Simulation summary

Q: What does r2SCAN meta-GGA give for Ca3Pd4Ga4 (I-43m, No. 217)?
A: The cell volume per atom is 20.8 Å³/atom.

Q: What does r²SCAN+rVV10 give for Tl4SrI6 (P4/mnc)?
A: The cell volume per atom is 39.0 Å³/atom.